Computed values

| compound | case | method | remark | energy of the final state relative to the neutral site alone and a free H atom [eV] |
|---|---|---|---|---|
| an O vacancy near the interface of SiO2 on the polar faces of 4H-SiC | 3.5 Å into the amorphous SiO2 from interface 1, the Si face, (0001), of 4H-SiC against SiO2, total charge 0, reaction: Si-Si + a free H atom → Si• + H-Si, or a bridge of H | hybrid DFT (HSE06) | one path at one site in one model; the products have a lower arrangement; not checked against measurements | -1.65 |